With HSEsol, we obtain for the Cd3Hg2S3Se2 (100) surface in C2, monoclinic (18.8 Å thin film) a computed smallest direct gap of 1.507 eV.

Calculations on a neutral missing ruthenium atom (site 1 of 3) in Y4Ru3Rh in P4/mmm, tetragonal (32-atom simulation cell) with HSEsol yield a density of states within about 0.4 eV of the Fermi level of 0.512 states/eV per atom.

Calculations on the (100) surface of RuCo2CuAl4 in I4/mmm (3.9 Å film) with PBEsol+SOC yield a net magnetic moment of 0.31 μB per atom.

Calculations on a neutral Br-on-Cl antisite in a sheet of AgBrCl (36-atom cell, from the pure elements) with optB88-vdW (remark: doubtful: it includes the strain energy of another functional's geometry) yield a formation energy of 0.06 eV.

With HSE06, we obtain for rhenium replacing tungsten (6-fold site) in W5Si3 in C2/c, monoclinic (1 out of 20) a density of states within about 0.4 eV of the Fermi level of 0.489 states/eV per atom.

With HSE06, we obtain for the Ti4NiZn (110) surface in P4/mmm, tetragonal (4.2 Å thin film) a density of states within about 0.2 eV of the Fermi level of 0.730 states/eV per atom.

Calculations on a neutral arsenic antisite on the copper site in CaCuAs in I41md, tetragonal (pure-element reservoirs, 30-atom supercell) with LDA (remark: doubtful: it includes the strain energy of another functional's geometry) yield a formation energy of 0.19 eV.

With PBEsol, we obtain for Sc2MgS4 in Fd-3m, cubic a density of 2.723 g/cm³, a mean distance to the nearest neighbour of 2.473 Å, a lattice constant a of 10.57 Å and a mean distance from Mg to its 4 nearest neighbours of 2.437 Å. As measured, it has a = 10.63 Å (spinel).

With PBEsol, we obtain for Te substituting for Cl in K2MgCl2I2 in I4/mmm (1 in 10) a substitution energy of 3.50 eV.

With PET-OMat-S (machine-learned potential), we obtain for a neutral Ga-on-Pt antisite (next to 2 Ga) in Sr4Pt3Ga in Pmm2 (32-atom cell, from the pure elements) a formation energy of 1.20 eV.

With HSE06, we obtain for the HfTaCN (11-20) surface in R-3m, rhombohedral (4.8 Å thin film) (remark: doubtful: it includes the strain energy of another functional's geometry) a surface energy of 3.29 J/m².

With r2SCAN, we obtain for TiVB2 in Pm, monoclinic a density of 5.122 g/cm³, a mean distance to the nearest neighbour of 2.040 Å, a mean distance from V to its 7 nearest neighbours of 2.305 Å and a mean distance from Ti to its 7 nearest neighbours of 2.332 Å.

With PBEsol+DMFT, we obtain for Ir2Co3 in I4/mmm, tetragonal a largest lasting moment of a d shell in the paramagnet of 1.100 μB and a largest instantaneous moment of a d shell of 1.703 μB.

Calculations on TaMo6 in I4/mmm with PBEsol yield a bulk modulus of 271 GPa.

Calculations on a neutral missing gallium atom (site 1 of 2) in In2GaP3 in Cm, monoclinic (pure-element reservoirs, 36-atom supercell) with HSE06 (remark: doubtful: it includes the strain energy of another functional's geometry) yield a formation energy of 5.41 eV.

With HSE06, we obtain for Ba2P7I in P21/m, monoclinic a lattice constant a of 6.415 Å, a lattice constant b of 7.001 Å and a lattice constant c of 12.15 Å.

With HSE06, we obtain for the Ta4AlSi (100) surface in I422, tetragonal (9.3 Å thin film) (remark: doubtful: it includes the strain energy of another functional's geometry) a surface energy of 3.20 J/m².

Calculations on a neutral scandium antisite on the lanthanum site in Mg6LaSc in P4/mmm, tetragonal (32-atom simulation cell) with r2SCAN yield a mean outward shift of the defect site's first shell of neighbours of -0.078 Å and a largest shift of a host atom of 0.122 Å.

With LDA, we obtain for vanadium replacing tungsten (site 2 of 2) in TaNbW2Se8 in P3m1, trigonal (1 out of 8) (remark: doubtful: it includes the strain energy of another functional's geometry) a substitution energy of -0.22 eV.

With r2SCAN, we obtain for HfPdCu in P4/nmm, tetragonal a lattice constant a of 3.390 Å and a lattice constant c of 8.341 Å.

Calculations on a neutral missing scandium atom (site 2 of 4) in YSc4AlN6 in Pm, monoclinic (24-atom simulation cell) with mTASK (remark: doubtful: the moment doesn't fit the electron count, so bands are partly filled on this k-mesh) yield a net spin moment of the cell of 2.463 μB and a largest spin moment on one atom of 0.399 μB.

Calculations on a (110)-oriented film of TiRuIrAl (approximately 11 Å thick) with PBEsol yield a lattice constant a of 4.268 Å, a lattice constant b of 6.037 Å, a mean distance to the nearest neighbour of 2.557 Å and a height between the outermost atoms of 8.785 Å.

With HSE06+D3, we obtain for a sheet of ZrF4 in Ccce (3 layers) a mean distance to the nearest neighbour of 2.113 Å, a height between the outermost atoms of 12.22 Å and a mean spacing of the layers of 5.018 Å.

Calculations on Ga3AlP2NAs in Pm with PET-OMAD-S (machine-learned potential) yield a shear modulus (Hill average) of 46.67 GPa, a Young's modulus (Hill average) of 118.9 GPa, an energy of mixing from Ga3AlP3As and Ga3AlN3As in the Pm structure of 102.5 meV/atom, a Poisson's ratio (Hill average) of 0.274, a Vickers hardness (empirical estimate) of 7.047 GPa and a longitudinal speed of sound in a polycrystal of 5.832 km/s.

With PBEsol, we obtain for palladium replacing gallium in Ga2S2Te in I41md, tetragonal (1 out of 12) (remark: doubtful) a net spin moment of the cell of 0.333 μB and a largest spin moment on one atom of 0.135 μB.

Calculations on lead replacing silicon (site 4 of 6) in Sn2Ge2Si3 in Cm, monoclinic (1 out of 18) with r2SCAN yield a substitution energy of 0.36 eV.

With r2SCAN+D3(BJ), we obtain for BaCaAuO2Cl in P2/m, monoclinic a static dielectric constant of 9.4.

Calculations on zirconium replacing niobium in L10 NbIr (1 out of 16) with r2SCAN yield a density of states within about 0.4 eV of the Fermi level of 0.788 states/eV per atom.

With HSE06, we obtain for a (001)-oriented film of TiIn (~10 Å slab cut parallel to {10-10} of the hexagonal parent structure, with Ga occupying the outermost In sites) a net magnetic moment of 0.75 μB per atom.

Calculations on In5PAs4 in I4/mmm, tetragonal with PBEsol yield a volume of 22.1 Å³ per atom.

Calculations on a 2D form of alpha-TiCl3 (1L) with rev-vdW-DF2 yield a work function of 5.36 eV.

Calculations on the IrNi5 (10-10) surface in P-62m, hexagonal (11.3 Å thin film) with r2SCAN yield a density of states within about 0.2 eV of the Fermi level of 1.123 states/eV per atom, a spin polarisation near the Fermi level of -71.46 % and a largest spin moment on one atom of 0.952 μB.